Computed values

Sn2MgSb2 (Cmc21) / WC (remark: doubtful: it includes the strain energy of another functional's geometry) / energy of formation: -0.1 eV per atom
wurtzite mercury(II) selenide / MS2 / energy of formation: -0.2 eV per atom [measured: HgSe (F-43m): formation enthalpy = -10.4 kcal/mol (298 K)]
Ni2Co20FeMn (Amm2) / hybrid DFT (HSE06) (remark: doubtful: it includes the strain energy of another functional's geometry) / energy of formation: 0.0 eV per atom
C2H10N2Te5 (P21212) / rVV10 / energy of formation: 0.1 eV per atom